{"compound": "interstitial N at the Σ11 (113)[1-10] symmetric tilt grain boundary in fluorite NiSi2", "system": "one solute atom per 0.72 nm²", "method": "DFT (r2SCAN)", "remark": "not checked against measurements", "segregation energy at the most stable site, relative to an interstitial site in bulk NiSi2 (negative = favourable) [eV]": -1.74}